Sn(SO4)(SeO4) in P-3 by r²SCAN+rVV10 => E_form -1.2 eV per atom